DFT results

Compound, Symmetry, Case, Functional, Remark, "Near-Fermi-level density of states (DOS, window half-width ≈ 0.4 eV) [states/eV per atom]"
Hf3N, P6322, -, LDA, -, 0.567
WNi7, P-6m2, "Pd substituting for Ni (site 3 of 3), 1 in 21", HISS, -, 0.469
hP16-tungsten triboride, P63/mmc, "oxygen dopant on a boron site (O_{B}), 1 in 36", PBEsol, -, 0.138
Mo4Cr3, P6/mmm, "neutral chromium vacancy (V_{Cr}), 28-atom cell", HISS, -, 0.534
RhPtAl2, Cmmm, "neutral rhodium vacancy (V_{Rh}), 32-atom cell", SCAN+rVV10, -, 0.304
tungsten diarsenide, C2/m, -, HSE06, -, 0.280
Si3C, Cmcm, "neutral silicon vacancy (V_{Si}) (next to 2 C), 32-atom cell", r2SCAN, -, 0.201
Sr3CaAl8, P3m1, "lead dopant on an aluminum site (Pb_{Al}) (site 1 of 4), 1 in 24", r2SCAN+SOC, -, 0.459
NbMo2CrC2, P3m1, "Zr substituting for Nb, 1 in 4", r2SCAN+SOC, "doubtful: the average over energy may be far from the value at the Fermi level itself, and can even change the other way", 0.553
WAl12, Im-3, "zinc dopant on an aluminum site (Zn_{Al}), 1 in 24", HSE06, -, 0.306
Nb6CP2, C2/m, "neutral Nb vacancy (14-fold site), 27-atom cell", optB88-vdW, -, 0.507
La2Ag3Zn4In, P-4m2, -, r2SCAN+SOC, -, 0.648